With LAK + Landauer transport, we obtain for Ag at the Σ = 9 (221)[1-10] symmetric tilt grain boundary in fcc Rh (replacing Rh, 1.15 solute atoms per nm²) (remark: the same calculation in r2SCAN missed its lab check on pure metals' clean boundaries; may not be converged) a ΔRA relative to the clean boundary of 0.029 fΩ m², a specific resistance (resistance × area) of 0.425 fΩ m², a mean electron reflectivity of 49.2 % and a ballistic Landauer conductance per unit area of 1.156 ×10¹⁵ S/m².